{"formula": "SrAu2Al5", "sg": "Immm", "xc": "PBEsol + SOC", "ρ(300 K) [μΩ cm]": 19.0}
{"formula": "TaSbF10", "sg": "P-1", "xc": "HSE06", "electronic contribution to the dielectric constant": 2.08, "refractive index": 1.44, "double refraction": 0.016, "below-gap reflectance": 0.033, "electronic polarizability [Å³ per formula unit]": 10.8}
{"formula": "β-gallium oxyhydroxide", "case": "electron carriers", "xc": "HSE06 + SOC", "S at carrier concentration 1e+18 cm⁻³ and T = 300 K [μV K⁻¹]": -347, "S at carrier concentration 1e+19 cm⁻³ and T = 300 K [μV K⁻¹]": -162, "S at carrier concentration 1e+20 cm⁻³ and T = 300 K [μV K⁻¹]": -45}
{"formula": "BiFe2InO6", "sg": "R3", "xc": "r2SCAN+U", "spontaneous polarization [μC/cm2]": 85.5, "upper-bound estimate of the polarization reversal barrier Eb [meV per atom]": 61.8, "upper bound to the double-well depth of the polar distortion [meV per atom]": 61.8, "upper limit of the intrinsic coercive field [MV/cm]": 15.1, "total-energy difference E(nonpolar reference) − E(polar) [meV per atom]": 61.8}
{"formula": "K2NaInP2", "sg": "Ibam", "case": "p-type conduction", "xc": "r2SCAN + SOC", "S at carrier concentration 1e+18 cm⁻³ and T = 300 K [μV K⁻¹]": 593, "S at carrier concentration 1e+19 cm⁻³ and T = 300 K [μV K⁻¹]": 395, "S at carrier concentration 1e+20 cm⁻³ and T = 300 K [μV K⁻¹]": 201, "S at carrier concentration 1e+21 cm⁻³ and T = 300 K [μV K⁻¹]": 66}
{"formula": "indium(III) chloride (InCl3)", "sg": "C2/m", "case": "at T = 300 K", "xc": "r2SCAN+rVV10", "median heat-carrier speed in the least thermally conductive direction [km s⁻¹]": 1.1, "κ-weighted median phonon lifetime for transport along the least conductive direction [ps]": 17}
{"formula": "Ba2Ni3O8", "sg": "C2/m", "case": "p-type conduction", "xc": "r2SCAN+U + SOC", "remark": "The undoped crystal's own electrons and holes change the coefficient by 10 μV/K or more up to 10¹⁸ per cm³ at 600 K and up to 10¹⁹ at 900 K, and the second set's often at heavier doping and lower temperature too. Those values hang on the gap, and on giving electrons and holes the same relaxation time. HSE06 gives these bands a gap of 2.23 eV", "S at carrier concentration 1e+18 cm⁻³ and T = 300 K [μV K⁻¹]": 704, "S at carrier concentration 1e+19 cm⁻³ and T = 300 K [μV K⁻¹]": 506, "S at carrier concentration 1e+20 cm⁻³ and T = 300 K [μV K⁻¹]": 308, "S at carrier concentration 1e+21 cm⁻³ and T = 300 K [μV K⁻¹]": 118}
{"formula": "BiSb3Te6", "sg": "R-3m", "xc": "r2SCAN + SOC", "remark": "The undoped crystal's own electrons and holes change the coefficient by 10 μV/K or more up to 10¹⁸ per cm³ at 300 K, up to 10¹⁹ at 600 K and up to 10²⁰ at 900 K, and the second set's often at heavier doping and lower temperature too. Those values hang on the gap, and on giving electrons and holes the same relaxation time. r2SCAN usually makes a gap too narrow. HSE06 gives these bands a gap of 0.14 eV", "σ/τ at zero doping and T = 300 K [×10¹⁸ per Ω m s]": 0.36, "σ/τ at zero doping and T = 600 K [×10¹⁸ per Ω m s]": 3.0, "σ/τ at zero doping and T = 900 K [×10¹⁸ per Ω m s]": 6.9}